Calculated properties

ordered Mg0.5Zn0.5O in No. 160, (11-20) surface, 6.5 Å thick layer
functional: GGA-PBE
surface energy: 1.09 J/m2

Sb2TeSe in P3m1, Cl substituting for Se (site 1 of 3), 1 in 12
functional: r2SCAN+D4
remark: doubtful
substitution energy: 0.08 eV

Ti2TaVGe2Si6 in C2
functional: TPSS
density of states within about 0.4 eV of the Fermi level: 0.323 states/eV per atom

CoNaOTe in No. 160
functional: SevenNet-l3i5 (machine-learned potential)
shear modulus (Hill average): 12.70 GPa
Young's modulus (Hill average): 35.25 GPa
elastic constant C11: 97.74 GPa
elastic constant C12: 79.48 GPa
elastic constant C13: 38.12 GPa
elastic constant C33: 43.99 GPa

CsCl-type CsBr in Pm-3m
functional: PBEsol+D3
volume: 38.1 Å³/atom

MoReSe4 in No. 8
functional: PBE+D3(BJ)
density of states within about 0.2 eV of the Fermi level: 0.414 states/eV per atom

AlGaInN6Sc3 in No. 8
functional: MACE-MPA-0 (machine-learned potential)
bulk modulus: 196 GPa

Be2CoMn in No. 225, (110) surface, 5.6 Å thick layer
functional: GGA-PBEsol
mean distance to the nearest neighbour: 2.235 Å
distance between the film's outermost nuclei: 3.783 Å
shortest distance between two atoms: 2.207 Å

aluminum nitride, (10-10) surface, 8.1 Å thick layer
functional: HSE06@PBE
electron affinity: 2.77 eV
experimental value: AlN (P63mc): electron affinity = 1.9 eV

Ba3O7Zr2 in No. 139, chlorine-for-oxygen substitution (Cl_{O}) (site 1 of 3), 1-in-14 replacement
functional: GGA-PBEsol
lattice constant c: 21.51 Å
mean distance from the doped site to its 2 nearest neighbours: 2.436 Å
change in volume per atom: 4.983 %

AuMn in No. 221, neutral manganese vacancy defect (v_{Mn}), 32-atom host supercell
functional: r²SCAN
density of states within about 0.4 eV of the Fermi level: 0.430 states/eV per atom
spin polarisation near the Fermi level: -1.34 %
net spin moment of the cell: 4.251 μB
largest spin moment on one atom: 4.196 μB

ordered Na0.5Li0.5Ta0.5Nb0.5O3 in No. 146
functional: r²SCAN
formation energy: -2.87 eV/atom

cubic barium stannate in No. 221
functional: GGA-PBEsol
shear modulus (Hill average): 96.71 GPa
Young's modulus (Hill average): 238.8 GPa
elastic constant C11: 283.9 GPa
elastic constant C12: 83.06 GPa
elastic constant C44: 94.32 GPa
Poisson's ratio (Hill average): 0.235
experimental value: shear modulus = 99.9 GPa (ceramic, 298 K, 95% dense), Young's modulus = 244 GPa (cubic, ceramic, 298 K, about 95% dense), Poisson's ratio = 0.22 (cubic, ceramic, 298 K, about 95% dense, derived from measured E and G)

ordered LiZnAs0.25P0.75 in No. 215
functional: LAK
remark: doubtful: it includes the strain energy of another functional's geometry
energy of mixing from LiZnP and LiZnAs in the F-43m structure: 3.436 meV/atom

corundum-type indium oxide in No. 167, (0001) surface, 9.8 Å thick layer
functional: WC
calculated band gap: 1.33 eV
experimental value: bulk In2O3 (corundum (α), R-3c): optical gap = 3.7 eV

copper, slab model of the (111) surface, ~10 Å thick, outermost Cu replaced by Pd
functional: r²SCAN
work function: 5.17 eV

ordered Zr0.5Ti0.5S3 in No. 6, free-standing 2D crystal, thickness of 2 layers
functional: PBE+D3(BJ)
remark: doubtful
ionization potential: 5.77 eV

ordered Hf0.8Ti0.2C in No. 12
functional: vdW-DF-cx
density of states within about 0.4 eV of the Fermi level: 0.154 states/eV per atom

ordered PtSSe0.75Te0.25 in No. 1, neutral platinum-on-sulfur antisite (Pt_{S}) (site 2 of 4), relative to the pure elements, supercell of 24 atoms
functional: rev-vdW-DF2
formation energy: 0.98 eV

L10 NiPt, (110) surface, 3.8 Å thick layer
functional: WC
magnetic moment: 0.62 μB/atom

In3Y, slab model of the (111) surface, ~10 Å thick, outermost In replaced by Mg
functional: GGA-PBE
work function: 3.54 eV

costibite cobalt antimony sulfide, (100) surface, 9.1 Å thick layer
functional: GGA-PBEsol
density of states within about 0.2 eV of the Fermi level: 0.697 states/eV per atom

titanium monosulfide in No. 187, (11-20) surface, 8.2 Å thick layer
functional: GGA-PBE
mean distance to the nearest neighbour: 2.429 Å
distance between the film's outermost nuclei: 6.902 Å
shortest distance between two atoms: 2.399 Å

wurtzite InN in P63mc, (11-20) surface, 7.1 Å film
functional: HSE06+D3(BJ)
electron affinity: 4.62 eV
experimental value: InN (P63mc): electron affinity = 5.7 eV

1T-hafnium disulfide, free-standing 2D crystal, thickness of 5 layers
functional: LDA
electron affinity: 5.54 eV

TiAsCl in P3m1, under -1% of biaxial strain in the (0001) plane
functional: PBE+D3(BJ)
lattice constant a: 3.422 Å
lattice constant c: 5.921 Å

Ta3NbS7Se in P3m1, I substituting for Se, 1 in 4
functional: PBE+D3(BJ)
substitution energy: -0.05 eV

GaN6Sc5 in No. 164, carbon-for-nitrogen substitution (C_{N}) (site 3 of 3), C doping level: 16.7%
functional: HSE06
remark: doubtful
net spin moment of the cell: 0.200 μB
largest spin moment on one atom: 0.094 μB

B8LuY in No. 26
functional: GGA-PBEsol
density: 5.950 g/cm³
mean distance to the nearest neighbour: 1.875 Å
lattice constant a: 3.964 Å
lattice constant b: 7.024 Å
lattice constant c: 7.024 Å
mean distance from Y to its 18 nearest neighbours: 2.788 Å

ordered Al0.5Ga0.5P in No. 115
functional: SCAN
volume: 20.5 Å³/atom

ordered PbTe0.25S0.25Se0.5 in No. 139
functional: GGA-PBEsol
remark: doubtful: the cell and its end members may not have kept one structure
energy of mixing from Pb2SSe and Pb2TeSe in the P4/mmm structure: 7.996 meV/atom

CaCuO2 in No. 123, neutral calcium vacancy defect (v_{Ca}), relative to the pure elements, supercell of 32 atoms
functional: GGA-PBEsol
formation energy: 7.14 eV